Simulation summary

We ran GGA-PBE on HfWN2 (space group P-6m2) (+1% biaxial strain in the (10-10) plane) and found that its D(E) averaged from about 0.2 eV below to about 0.2 eV above E_F is 0.157 states/eV per atom and its Fermi velocity averaged over the Fermi surface is 2.881 10⁵ m/s.
When tetragonal CaFeO2 (space group No. 123) is calculated with r²SCAN, the net spin moment is 0.89 Bohr magnetons per atom.
We ran DFT-LDA on NiCo2Si (space group Fm-3m) (remark: doubtful: it includes the strain energy of another functional's geometry) and found that its ΔE_f is -0.37 eV atom⁻¹.
We ran MACE-MPA-0 (machine-learned potential) on monoclinic VNb2TaO8 (space group No. 10) (uniaxial strain ε = +1% along [100]) and found that its mean atomic volume is 12.2 Å³/atom.
When tetragonal IrPt3 (space group No. 123) is calculated with rev-vdW-DF2, the mean atomic volume is 15.2 Å³/atom.
We ran r²SCAN on a freestanding sheet of germanium(II) selenide (GeSe) (-1% in-plane uniaxial strain perpendicular to the shortest lattice vector) and found that its electron affinity χ is 3.29 eV.
When Mo5Ag2 (space group Fmmm) (-2.25% biaxial strain in the (001) plane) is calculated with r²SCAN, the calculated band-gap energy is 0.00 eV.
When cubic lead(II) titanate is calculated with DFT-LDA, the direction-averaged hole mass m_h (harmonic mean) is 0.401 m0, the shear modulus (VRH average) is 104.8 GPa, the VRH Young's modulus is 268.7 GPa, the c11 is 348.6 GPa and the c12 is 134.7 GPa. In experiments on it, the C11 is 234 GPa (cubic paraelectric, 783 K). In experiments on PbTiO3 (P4mm), the Young's modulus is 81 GPa (298 K).
When Hf3ZrO8 (space group I-42m) (+2% uniaxial strain along [001]) is calculated with GGA-PBEsol, the calculated band-gap energy is 4.45 eV.
We ran DFT-LDA on sinoite (disilicon dinitride oxide) (+1% (001) biaxial strain) and found that its calculated minimum direct band gap is 4.852 eV.
When trigonal SnSeTe (space group No. 156) (+2% (0001) biaxial strain) is calculated with PBE+D3(BJ), the D(E) averaged from about 0.2 eV below to about 0.2 eV above E_F is 0.522 states/eV per atom, the Fermi velocity averaged over the Fermi surface is 7.528 10⁵ m/s, the E_strained − E_unstrained is 3.689 meV atom⁻¹ and the average in-plane stress (σ_xx + σ_yy)/2 (tensile > 0) is 1.107 GPa.
We ran DFT-LDA on tetragonal MnAuAl4 (space group No. 97) (uniaxial strain ε = +1.5% along [001]) and found that its D(E) averaged from about 0.2 eV below to about 0.2 eV above E_F is 0.500 states/eV per atom, its spin polarization near the Fermi level is 16.14 % and its largest on-site spin moment is 1.634 μB.
We ran GGA-PBE on hexagonal tungsten(IV) sulfide (WS2) (space group No. 194) (uniaxial strain ε = -0.75% along [1-100]) (remark: doubtful) and found that its conduction-band effective mass is 0.50 m0.
When tetragonal CdHgTe2 (space group No. 115) (at 2 GPa) is calculated with GGA-PBEsol, the relative volume variation is -4.224 %.
We ran DFT-LDA on tetragonal Li5MoNAs2 (space group No. 123) and found that its D(E) averaged from about 0.2 eV below to about 0.2 eV above E_F is 0.363 states/eV per atom.
We ran CHGNet 0.3.0 (machine-learned potential) on monoclinic Al3As2PO12 (space group No. 5) (uniaxial strain ε = -1.6% along [001]) and found that its E_strained − E_unstrained is 0.544 meV atom⁻¹ and its applied uniaxial stress (σ > 0 for tension) is -0.738 GPa.